Calculated properties

ωB97M-V//ωB97X-D3(BJ) run on dissociation of gaseous Y(OH)₂⁻ into Y(OH) and OH⁻ (remark: not checked against measurements) finished: dissociation energy at 0 K = 3.90 eV
r2SCAN on r2SCAN+rVV10 geometries run on (2×2)-O_fcc/Ir(111) at θ_O = 0.25, O atom (bonded to Mo, and to Ir of the surface) of intact adsorbed MoO2Cl2, coverage 0.98 per nm² (remark: a bond of the surface opens) finished: Bader charge of O (ground state) = -0.88 e, Bader charge of O (with the core hole, counting its charge) = -0.65 e, adsorbate's gain of Bader electrons with the core hole (which overstates the charge transfer) = 0.80
PBE0-D3(BJ)/SMD//B3LYP-D4 run on the aqueous cleavage of the Si-N bond of Si(OH)3-N(SiH3)2 (a cluster model of silicon nitride) by acid hydrolysis with H3O⁺, 3 further explicit waters, etchant at 1 mol/L, associative path (remark: this method missed its lab check; the change with temperature is unreliable; ωB97M-V's Si-N barriers are far below those from measured etch rates) finished: log10 of the Eyring rate per bond in s⁻¹ (80 °C, 1 mol/L of etchant) = 0.2, log10 of the Eyring rate per bond in s⁻¹ (160 °C, 1 mol/L of etchant) = 0.6
r2SCAN+rVV10 run on SiOCH model surface of methylated a-SiO₂ (2.8 Si-CH₃/nm², 1.4 OH/nm²), reaction O-H* + butanal → O-(butanal·H)*, 1.45 nm² cell (remark: not checked against measurements; one patch of a glass that a learned potential made; the slab may have a lower form) finished: reaction energy (from the separated reactants to the adsorbed products) = -0.83 eV
scalar-relativistic PBE0 run on two-atom system of uncharged Si and Ru in free space, lowest electronic state found, relative to the separate atoms (remark: not checked against measurements) finished: interaction energy (0.2 Å apart) = 11111.7 eV, interaction energy (0.25 Å apart) = 6804.8 eV, interaction energy (0.3 Å apart) = 4461.6 eV, interaction energy (0.35 Å apart) = 3101.2 eV, interaction energy (0.4 Å apart) = 2218.7 eV, interaction energy (0.45 Å apart) = 1587.6 eV
ωB97M(2)//PBE0-D3(BJ) run on the gas-phase reaction SnH3(nPr) → SnH2 + C3H8 (remark: not checked against measurements) finished: reaction enthalpy at 298 K = 57.0 kJ/mol
transition-state theory on rev-vdW-DF2//r2SCAN+rVV10 run on pristine Cu(111), butanethiol adsorbed, 0.88 nm² cell, gas at 10 Pa (remark: this method missed its lab check on desorption) finished: log10 of the equilibrium fractional coverage by the intact molecule, ignoring reactions (250 °C) = -5.0
rev-vdW-DF2 run on reaction cyclo[C(CCH2)CCHCHCH]* → cyclo[C(C)CCHCHCH]* + CH2* on Ni/Si-terminated NiSi(111) (remark: not checked against measurements; the surface itself rearranges) finished: reaction energy (each species adsorbed separately) = 0.05 eV
r2SCAN+rVV10 run on lutetium-doped wurtzite Al₀.₆₇Sc₀.₃₃N (2.08% of cation sites), stress-free, one quasi-random Al31Sc16LuN48 cell finished: effective coordination number of N = 3.8, mean bond length of N = 1.952 Å
r2SCAN+rVV10 run on Si(110) with a monolayer of H (one on each outermost Si atom), etch step (*Si)(*SiH)2SiF + H2O(g) → (*SiH)2SiF(OH) + *SiH (H2O breaking the Si-Si back bond), 1.25 nm² cell finished: Si-O distance at the transition state (a bond that the reaction forms) = 1.85 Å, Si-H distance at the transition state (a bond that the reaction forms) = 2.17 Å, O-H distance at the transition state (a bond that the reaction breaks) = 1.02 Å, Si-Si distance at the transition state (a bond that the reaction breaks) = 3.20 Å
r2SCAN molecular dynamics run on HfO2, recoiling O atom, monoclinic baddeleyite structure, axes a < b < c, β = 99°, bonded to 4 Hf, 192-atom cell at 0 K, kicked along [-1 0.34 0.28], 20° from pointing at a bonded neighbour, on a line that passes 0.7 Å from the Hf atom 2.0 Å ahead, one trajectory after a recoil of 29.7 eV finished: number of vacant Hf sites left = 0.00, number of vacant O sites left = 1, number of atoms left out of place (interstitial, shifted or on another element's site) = 2, number of atoms that took a like atom's site = 1, final distance of the struck atom from its site = 3.2 Å
GGA-PBEsol run on 4H-SiC (P63mc), Mo on C's site, 4H polytype, hexagonal (h) C site, neutral, Mo relaxed off the site, like an interstitial beside a vacancy (remark: from a small supercell, whose images affect the defect strongly) finished: distance from Mo to Si (the nearest Si among the neighbors of Mo and of its starting site) = 2.20 Å, stretching force constant between Mo and Si (the nearest Si among the neighbors of Mo and of its starting site) = 19.9 eV/Å², distance from Mo to Si (the 2nd to 3rd nearest Si among the neighbors of Mo and of its starting site) = 2.23 Å, stretching force constant between Mo and Si (the 2nd to 3rd nearest Si among the neighbors of Mo and of its starting site) = 16.1 eV/Å², distance from Mo to C (the 2 nearest C among the neighbors of Mo and of its starting site) = 2.33 Å, stretching force constant between Mo and C (the 2 nearest C among the neighbors of Mo and of its starting site) = 6.7 eV/Å²
harmonic transition-state theory on optB88-vdW//rev-vdW-DF2 run on reaction Mo(C6H6)2* → Mo(cyclo[CCHCHCHCHCH])(C6H6)* + H* on Mo(111) (remark: the same calculation in rev-vdW-DF2 missed its lab check on barriers) finished: log10 of the forward rate constant in s⁻¹ (200 °C) = 8.7, log10 of the forward rate constant in s⁻¹ (300 °C) = 9.6, log10 of the forward rate constant in s⁻¹ (400 °C) = 10.2, log10 of the backward rate constant in s⁻¹ (300 °C, per site at unit coverages) = -24.8, log10 of the reaction probability per collision from the gas (300 °C) = 0.0
DD-PBE0 run on H_O (one H on an O site) in amorphous In-Ga-Zn oxide with In:Ga:Zn = 1:4:1, mean over sites (remark: a learned potential made the glass; not checked against measurements; leaves out levels buried in the valence band, so may be too shallow; some of its traps are shallow in r2SCAN, and may ionise in a larger cell) finished: filled Kohn-Sham defect level relative to the conduction band minimum (charge -1) = -2.22 eV
HSE06 on r2SCAN geometries run on GaN:O (P6_3mc, N_O = 9.2×10²⁰ cm⁻³, substitutional on 2.08% of the N sublattice), periodic array of neutral dopants, at the undoped r2SCAN lattice, no spin-orbit coupling (remark: not checked against measurements) finished: Fermi level above the conduction band edge (undoped host with as many electrons in rigid bands) = 1.159 eV, density of states at the Fermi level (undoped host with as many electrons in rigid bands) = 1.6e+21 per eV per cm³
LAK on r2SCAN geometries run on low-density amorphous structure of InGaZnO₄ at 5.53 grams per cubic centimetre, O atom (bonded to 3 In and 1 Zn; 2.60 Å from the defect) at an O vacancy (charge +2; the missing O was bonded to 3 In; nearest metals In at 2.3 Å, In at 2.4 Å, In at 3.0 Å, Ga at 3.5 Å and In at 3.6 Å) (remark: such values missed their lab check; a learned potential made the glass; includes a lasting rearrangement of the glass) finished: quadrupole coupling C_Q of ¹⁷O = 2.63 MHz